Calculated properties

CrCuF₄ [#65] was studied in DFT (PBE), where its magnetization M equals 0.50 μB/atom.
N₂VW [#44] was studied in SevenNet-0 (machine-learned potential), where its formation energy from the elements equals -0.65 eV/atom.
Within DFT (r2SCAN), Sb substituting for Ge in YAl2Ge2 [P-3m1] (1 in 12) is found to have an average DOS within approximately ±0.4 eV of the Fermi level of 0.310 states/eV per atom.
Within RPBE, a (001)-oriented film of HfO₄Zr (thickness ≈ 8 Å, indexed as {101} in the underlying tetragonal cell, S substituted for the outermost O) is found to have an ionization potential of 6.77 eV.
The (11-20) surface of AuAlTe2 [R3m] (4.5 Å film) was studied in DFT (PBEsol), where its E_vac − E_CBM equals 3.54 eV.
zinc blende AlN(110) surface (film 10.9 angstroms in thickness) was studied in MACE-MPA-0+D3(BJ) (machine-learned potential), where its γ_surf equals 2.65 J m⁻².
Within DFT (PBE), α-PbO2-type GeO₂(001) surface (film 7.2 angstroms in thickness) is found to have an ionization potential of 7.57 eV.
Ba₂Sn(010) surface [#62] (film 11.4 angstroms in thickness) was studied in DFT (LDA), where its ionization potential equals 2.66 eV.